Simulation summary

* monolayer of MoS2, then modified (S replaced by 2 O: 5.7 per nm²), recoil ejection of SO3 from the surface, kick along the outward normal to the group SO3 as a whole with ligands that it shared with its neighbours, which has 1 S-O and 1 O-Mo bonds to the surface and whose S lies 0.71 Å below the highest atom, 1.40 nm² cell at 0 K, one trajectory after a recoil of 2.007 eV: r²SCAN molecular dynamics (remark: may be off, as the trajectory didn't conserve energy well) sum of the sphere-projected local magnetic moments on the SO3 at 29.04 fs 0.00 μB, sum of the sphere-projected local magnetic moments on the SO3 at 74.04 fs 0.00 μB, sum of the sphere-projected local magnetic moments on the SO3 at 122.04 fs 0.00 μB, sum of the sphere-projected local magnetic moments on the SO3 at 179.04 fs 0.00 μB, sum of the sphere-projected local magnetic moments on the SO3 at 236.04 fs 0.00 μB